compound & case & functional & remark & energy of formation from CH$_{4}$(g) and H$_{2}$(g) [eV] \\
\hline
chain-C6 adsorbed on Al-terminated RuAl(100) & chain-C6: a chain of bare carbon atoms & optB88-vdW//rev-vdW-DF2 & the same calculation in rev-vdW-DF2 missed its lab check & 11.16 \\